ordered Ga0.8Al0.2Sb [R3m, rhombohedral], at T = 300 K / r²SCAN+rVV10 / wavenumber below which modes carry 50% of the heat in a polycrystal with 100 nm grains 60 cm^-1 / wavenumber below which modes carry 90% of the heat in a polycrystal with 100 nm grains 116 cm^-1
MgNiO3 [R-3, rhombohedral], at T = 300 K / r²SCAN+U / wavenumber below which modes carry 50% of the heat in a polycrystal with 100 nm grains 153 cm^-1 / wavenumber below which modes carry 90% of the heat in a polycrystal with 100 nm grains 322 cm^-1
Ta2Ni3S8 [Pbam, orthorhombic], at T = 300 K / DFT (r2SCAN) / wavenumber below which modes carry 50% of the heat in a polycrystal with 100 nm grains 84 cm^-1 / wavenumber below which modes carry 90% of the heat in a polycrystal with 100 nm grains 166 cm^-1
SrZnPF [P4/nmm, tetragonal], at T = 300 K / DFT (r2SCAN) / wavenumber below which modes carry 50% of the heat in a polycrystal with 100 nm grains 76 cm^-1 / wavenumber below which modes carry 90% of the heat in a polycrystal with 100 nm grains 164 cm^-1
BaAgScSe3 [Cmcm, orthorhombic], at T = 300 K / r²SCAN+rVV10 / wavenumber below which modes carry 50% of the heat in a polycrystal with 100 nm grains 47 cm^-1 / wavenumber below which modes carry 90% of the heat in a polycrystal with 100 nm grains 145 cm^-1
Ba2InTiS5 [Cmc21], at 300 K / r²SCAN+rVV10 / wavenumber below which modes carry 50% of the heat in a polycrystal with 100 nm grains 47 cm^-1 / wavenumber below which modes carry 90% of the heat in a polycrystal with 100 nm grains 164 cm^-1
wurtzite-derived Zn3MoN4, at T = 300 K / DFT (r2SCAN) / wavenumber below which modes carry 50% of the heat in a polycrystal with 100 nm grains 94 cm^-1 / wavenumber below which modes carry 90% of the heat in a polycrystal with 100 nm grains 189 cm^-1
Ba2Si3O8 [P21/c, monoclinic], at T = 300 K / DFT (r2SCAN) / wavenumber below which modes carry 50% of the heat in a polycrystal with 100 nm grains 58 cm^-1 / wavenumber below which modes carry 90% of the heat in a polycrystal with 100 nm grains 509 cm^-1
CrAsSe [P213, cubic], at T = 600 K / DFT (r2SCAN) / wavenumber below which modes carry 50% of the heat in a polycrystal with 100 nm grains 78 cm^-1 / wavenumber below which modes carry 90% of the heat in a polycrystal with 100 nm grains 142 cm^-1
MgCdSi2P4 [I-4], at 600 K / DFT (r2SCAN) / wavenumber below which modes carry 50% of the heat in a polycrystal with 100 nm grains 68 cm^-1 / wavenumber below which modes carry 90% of the heat in a polycrystal with 100 nm grains 219 cm^-1
MnSc2ZrS6 [R3], at 600 K / DFT (r2SCAN) / wavenumber below which modes carry 50% of the heat in a polycrystal with 100 nm grains 60 cm^-1 / wavenumber below which modes carry 90% of the heat in a polycrystal with 100 nm grains 166 cm^-1
Ca2MgF6 [P42/mnm, tetragonal], at T = 600 K / DFT (r2SCAN) / wavenumber below which modes carry 50% of the heat in a polycrystal with 100 nm grains 88 cm^-1 / wavenumber below which modes carry 90% of the heat in a polycrystal with 100 nm grains 275 cm^-1
SrSiO3 [P-1, triclinic], at T = 600 K / DFT (r2SCAN) / wavenumber below which modes carry 50% of the heat in a polycrystal with 100 nm grains 50 cm^-1 / wavenumber below which modes carry 90% of the heat in a polycrystal with 100 nm grains 261 cm^-1
NiSeO4·H2O [C2/c], at 300 K / r²SCAN+U / wavenumber below which modes carry 50% of the heat in a polycrystal with 100 nm grains 72 cm^-1 / wavenumber below which modes carry 90% of the heat in a polycrystal with 100 nm grains 186 cm^-1
AlSb [P42/mnm], at 300 K / r²SCAN+rVV10 / wavenumber below which modes carry 50% of the heat in a polycrystal with 100 nm grains 64 cm^-1 / wavenumber below which modes carry 90% of the heat in a polycrystal with 100 nm grains 113 cm^-1
NiInF6 [P-1, triclinic], at T = 600 K / r²SCAN+U / wavenumber below which modes carry 50% of the heat in a polycrystal with 100 nm grains 59 cm^-1 / wavenumber below which modes carry 90% of the heat in a polycrystal with 100 nm grains 172 cm^-1
K2Li14Zr3O14 [Immm, orthorhombic], at T = 300 K / DFT (r2SCAN) / wavenumber below which modes carry 50% of the heat in a polycrystal with 100 nm grains 70 cm^-1 / wavenumber below which modes carry 90% of the heat in a polycrystal with 100 nm grains 322 cm^-1
Rb3Mn2Br2Cl5 [I4/mmm, tetragonal], at T = 300 K / r²SCAN+U+rVV10 / wavenumber below which modes carry 50% of the heat in a polycrystal with 100 nm grains 48 cm^-1 / wavenumber below which modes carry 90% of the heat in a polycrystal with 100 nm grains 181 cm^-1
Li2CoSiO4 [Pna21, orthorhombic], at T = 600 K / r²SCAN+U / wavenumber below which modes carry 50% of the heat in a polycrystal with 100 nm grains 81 cm^-1 / wavenumber below which modes carry 90% of the heat in a polycrystal with 100 nm grains 168 cm^-1
CdI2-type MnI2, at T = 300 K / r²SCAN+U+rVV10 / wavenumber below which modes carry 50% of the heat in a polycrystal with 100 nm grains 46 cm^-1 / wavenumber below which modes carry 90% of the heat in a polycrystal with 100 nm grains 84 cm^-1
K2CdPb [Cmcm, orthorhombic], at T = 300 K / DFT (r2SCAN) / wavenumber below which modes carry 50% of the heat in a polycrystal with 100 nm grains 24 cm^-1 / wavenumber below which modes carry 90% of the heat in a polycrystal with 100 nm grains 87 cm^-1
CuMgP2O7 [P-1, triclinic], at T = 600 K / DFT (r2SCAN) / wavenumber below which modes carry 50% of the heat in a polycrystal with 100 nm grains 91 cm^-1 / wavenumber below which modes carry 90% of the heat in a polycrystal with 100 nm grains 356 cm^-1
Zr3O [P6322, hexagonal], at T = 600 K / DFT (r2SCAN) / wavenumber below which modes carry 50% of the heat in a polycrystal with 100 nm grains 98 cm^-1 / wavenumber below which modes carry 90% of the heat in a polycrystal with 100 nm grains 162 cm^-1
MgV(CO3)2 [R-3], at 300 K / r²SCAN+U / wavenumber below which modes carry 50% of the heat in a polycrystal with 100 nm grains 150 cm^-1 / wavenumber below which modes carry 90% of the heat in a polycrystal with 100 nm grains 271 cm^-1
GaOF [P41212, tetragonal], at T = 600 K / DFT (r2SCAN) / wavenumber below which modes carry 50% of the heat in a polycrystal with 100 nm grains 91 cm^-1 / wavenumber below which modes carry 90% of the heat in a polycrystal with 100 nm grains 258 cm^-1
SrPt(BO3)2 [R-3, rhombohedral], at T = 600 K / DFT (r2SCAN) / wavenumber below which modes carry 50% of the heat in a polycrystal with 100 nm grains 80 cm^-1 / wavenumber below which modes carry 90% of the heat in a polycrystal with 100 nm grains 186 cm^-1
InAsSe [Pnma], at 300 K / r²SCAN+rVV10 / wavenumber below which modes carry 50% of the heat in a polycrystal with 100 nm grains 54 cm^-1 / wavenumber below which modes carry 90% of the heat in a polycrystal with 100 nm grains 98 cm^-1
BaCrSn2F8 [P-1, triclinic], at T = 300 K / r²SCAN+U+rVV10 / wavenumber below which modes carry 50% of the heat in a polycrystal with 100 nm grains 45 cm^-1 / wavenumber below which modes carry 90% of the heat in a polycrystal with 100 nm grains 232 cm^-1
Cu2HgSiTe2Se2 [C2, monoclinic], at T = 300 K / r²SCAN+rVV10 / wavenumber below which modes carry 50% of the heat in a polycrystal with 100 nm grains 38 cm^-1 / wavenumber below which modes carry 90% of the heat in a polycrystal with 100 nm grains 97 cm^-1
SnSe3 [P21/m, monoclinic], at T = 300 K / r²SCAN+rVV10 / wavenumber below which modes carry 50% of the heat in a polycrystal with 100 nm grains 36 cm^-1 / wavenumber below which modes carry 90% of the heat in a polycrystal with 100 nm grains 112 cm^-1
MnAs2O6 [P-31m], at 300 K / r²SCAN+U / wavenumber below which modes carry 50% of the heat in a polycrystal with 100 nm grains 119 cm^-1 / wavenumber below which modes carry 90% of the heat in a polycrystal with 100 nm grains 392 cm^-1
CoMnCr4S8 [F-43m, cubic], at T = 300 K / DFT (r2SCAN) / wavenumber below which modes carry 50% of the heat in a polycrystal with 100 nm grains 86 cm^-1 / wavenumber below which modes carry 90% of the heat in a polycrystal with 100 nm grains 199 cm^-1